Calculated properties

LuYO3 (P6_3cm, hexagonal) was studied in r²SCAN, where its bulk modulus equals 148 GPa.
Within r2SCAN+rVV10, Ba2WO3F4 (Cc, monoclinic) is found to have a bulk modulus of 71 GPa.
Ba2AgScO4 (P4/mmm, tetragonal) was studied in r²SCAN, where its bulk modulus equals 91 GPa.
Au3Bi5Sb (P31m, trigonal) was studied in r2SCAN+D4, where its bulk modulus equals 53 GPa.